Task: estimate the r2SCAN+rVV10 result for orthorhombic Sr3CuAu2 intermetallic (space group Cmcm).
Answer: mean surface energy of the equilibrium shape 0.68 J/m², share of the equilibrium shape on its main form of face 41 %, flatness of the equilibrium shape 1.224, elongation of the equilibrium shape 1, sphericity of the equilibrium shape 0.92 and formation energy of a 5 nm particle -0.374 eV per atom

Task: estimate the r2SCAN+rVV10 result for rhombohedral CsNa3Au intermetallic (space group R-3m) (remark: with most of the surface rearranged).
Answer: mean surface energy of the equilibrium shape 0.13 J/m², share of the equilibrium shape on its main form of face 47 %, flatness of the equilibrium shape 2.133, elongation of the equilibrium shape 1 and formation energy of a 5 nm particle -0.034 eV per atom

Task: estimate the r2SCAN result for tetragonal lanthanum uranium oxide LaUO4 (space group I41/amd).
Answer: mean surface energy of the equilibrium shape 0.522 J/m², share of the equilibrium shape on its main form of face 100 %, flatness of the equilibrium shape 1.02, elongation of the equilibrium shape 1, sphericity of the equilibrium shape 0.85 and formation energy of a 5 nm particle -3.617 eV per atom

Task: estimate the r2SCAN result for hexagonal scandium aluminum boride ScAl2B6 (space group P6/mmm).
Answer: mean surface energy of the equilibrium shape 2.026 J/m², share of the equilibrium shape on its main form of face 36 %, flatness of the equilibrium shape 1.32, sphericity of the equilibrium shape 0.95 and formation energy of a 5 nm particle -0.200 eV per atom

Task: estimate the r2SCAN+rVV10 result for tetragonal copper mercury gallium selenide CuHg2GaSe4 (space group I-4).
Answer: mean surface energy of the equilibrium shape 0.457 J/m², flatness of the equilibrium shape 1.09, elongation of the equilibrium shape 1, sphericity of the equilibrium shape 0.92 and formation energy of a 5 nm particle -0.304 eV per atom

Task: estimate the vdW-DF-cx result for SrCu (space group P63/mmc).
Answer: mean surface energy of the equilibrium shape 0.59 J/m², share of the equilibrium shape on its main form of face 34 %, flatness of the equilibrium shape 1.85, elongation of the equilibrium shape 1, sphericity of the equilibrium shape 0.89 and formation energy of a 5 nm particle 0.061 eV per atom

Task: estimate the r2SCAN+rVV10 result for rhombohedral Sc3Te2S2 (space group R-3m).
Answer: mean surface energy of the equilibrium shape 0.367 J/m², share of the equilibrium shape on its main form of face 60 %, flatness of the equilibrium shape 3.45, elongation of the equilibrium shape 1, sphericity of the equilibrium shape 0.71 and formation energy of a 5 nm particle -1.655 eV per atom

Task: estimate the r2SCAN+rVV10 result for TaGa (space group P4/mmm).
Answer: mean surface energy of the equilibrium shape 1.893 J/m², flatness of the equilibrium shape 1, elongation of the equilibrium shape 1.11, sphericity of the equilibrium shape 0.91 and formation energy of a 5 nm particle 0.082 eV per atom

Q: What does PBEsol give for Chevrel-phase Mo3Se4?
A: The mean surface energy of the equilibrium shape is 0.40 J/m², the flatness of the equilibrium shape is 1.03, the elongation of the equilibrium shape is 1 and the formation energy of a 5 nm particle is -0.475 eV per atom.

Q: What does r2SCAN give for FeCo7 (space group Im-3m)?
A: The mean surface energy of the equilibrium shape is 2.59 J/m², the flatness of the equilibrium shape is 1, the elongation of the equilibrium shape is 1, the sphericity of the equilibrium shape is 0.96 and the formation energy of a 5 nm particle is 0.172 eV per atom.